Simulation summary

Calculations on ordered BiTa0.5Nb0.5O4 [#3] with DFT-LDA yield a calculated E_gap of 2.35 eV.
With r2SCAN meta-GGA, we obtain for Zr2InAl [P4/mmm] a mean atomic volume of 20.6 Å³/atom.
Calculations on a substitutional B impurity at the S site (B_{S}) (site 1 of 2) in Sc8P3S4O [#166] (1 out of 8) with r2SCAN meta-GGA yield an electronic density of states near the Fermi level (within about 0.4 eV) of 0.352 states/eV per atom.
With DFT (PBEsol), we obtain for a substitutional In impurity at the Si site (In_{Si}) (5-fold site) in La2Pt4CuSi3 (lanthanum platinum copper silicide) [#21] (1 out of 9) a substitutional energy of 0.95 eV.
Calculations on the (110) surface of Sc5PtAu4 [P4/mmm] (4.7 Å film) with vdW-DF-cx (remark: doubtful: it includes the strain energy of another functional's geometry) yield a surface formation energy of 1.62 J m-2.
With DD-PBE0, we obtain for Cs2PSe5 [#2] a calculated largest Eg near the Fermi energy of 2.932 eV and a calculated HOMO-LUMO gap of 2.932 eV.
Calculations on a (001)-oriented surface of Mn-Fe-Pt compound MnFe2Pt8 [#12] (11.8 Å thick film) with vdW-DF2 yield a work function of 5.28 eV.
With DFT (PBEsol), we obtain for the (110) surface of Y3PdCu2 [P4/mmm] (9.7 Å film) an electronic density of states near the Fermi level (within about 0.2 eV) of 0.853 states/eV per atom.
Calculations on Y3CuAl3Si2 [P-62m] with r2SCAN meta-GGA yield a lattice constant a of 6.907 Å, a lattice constant c of 4.172 Å, a volumetric mass density of 4.503 g/cc, a nearest-neighbor distance averaged over all atoms of 2.712 Å and a minimum interatomic distance of 2.645 Å.
Calculations on a substitutional B impurity at the C site (B_{C}) in Ti3TaC (titanium tantalum carbide) [#12] (1 out of 6) with r2SCAN meta-GGA yield an electronic density of states near the Fermi level (within about 0.4 eV) of 0.895 states/eV per atom.
With vdW-DF-cx, we obtain for a substitutional Cr impurity at the Mn site (Cr_{Mn}) in MnRu2Sb (manganese ruthenium antimonide) [#225] (1 out of 8) an electronic density of states near the Fermi level (within about 0.4 eV) of 0.545 states/eV per atom, a spin polarization ratio near the Fermi energy of 88.99 %, a total spin moment per cell of 31.08 Bohr magnetons and a max. atomic spin moment ms of 3.459 Bohr magnetons.
With DFT (PBEsol), we obtain for a substitutional Cs impurity at the K site (Cs_{K}) (site 3 of 3) in ordered K1.5Na0.5ZnSn [#6] (1 out of 12) a calculated HOMO-LUMO gap of 0.182 eV.
Calculations on a sheet of CoC4N2H4Cl2 [Cmmm] (1 layer) with r²SCAN+rVV10 yield a max. atomic spin moment ms of 2.595 Bohr magnetons.
Calculations on a (100) film of BaPt2Ga2 (about 9 Å thick) with MS-B86bl yield an electronic density of states near the Fermi level (within about 0.2 eV) of 0.448 states/eV per atom.
Calculations on a film, in (100) orientation, of Ti-Pt-In compound Ti2Pt2In (approximately 7 Å thick, indexed in the unit cell of the ordered structure) with r2SCAN meta-GGA yield a work function of 4.18 eV.
Calculations on a (10-10)-oriented surface of Mn3Cu4Ge2 (manganese copper germanide) [#189] (12.0 Å thick film) with DFT (PBEsol) yield a surface formation energy of 1.50 J m-2.
Calculations on a neutral Cs vacancy (V_{Cs}) in CsBaIrH6 (cesium barium iridium hydride) [#216] (72-atom cell, μi = μi(pure element)) with DFT (PBEsol) yield a formation enthalpy of 3.37 eV.
Calculations on a neutral Th vacancy (V_{Th}) in Th-Pd-Pb compound ThPdPb [#216] (24-atom cell, μi = μi(pure element)) with PET-MAD-S 1.6 (machine-learned potential) yield a formation enthalpy of 3.38 eV.
With MS-B86bl, we obtain for the Nb-Ir-Al compound Nb2IrAl3 [#194] a calculated E_gap of 0.00 eV.
Calculations on a (010)-oriented surface of CoNiB (cobalt nickel boride) [#43] (4.6 Å thick film) with PBEsol+SOC yield a work function of 5.38 eV.
Calculations on a substitutional Mn impurity at the Cu site (Mn_{Cu}) in Ba-Mg-Cu compound Ba2MgCu2 [#127] (12.5% Mn-doped) with HSE06 hybrid DFT yield an electronic density of states near the Fermi level (within about 0.4 eV) of 0.640 states/eV per atom, a spin polarization ratio near the Fermi energy of -2.62 %, a total spin moment per cell of 4.805 Bohr magnetons and a max. atomic spin moment ms of 4.676 Bohr magnetons.
With DFT (PBEsol), we obtain for a substitutional Al impurity at the Ge site (Al_{Ge}) (site 5 of 5) in Ge13Si [#146] (1 out of 52) (remark: doubtful) a substitutional energy of 0.32 eV.
Calculations on the (010) surface of BiSO3F [P21/m] (3.5 Å film) with HSE06 hybrid DFT yield a calculated lowest direct band-gap energy E_dir of 3.239 eV.
Calculations on a substitutional Y impurity at the Ti site (Y_{Ti}) in cubic dititanium carbide (1 out of 32) with r²SCAN+SOC yield an electronic density of states near the Fermi level (within about 0.4 eV) of 0.517 states/eV per atom.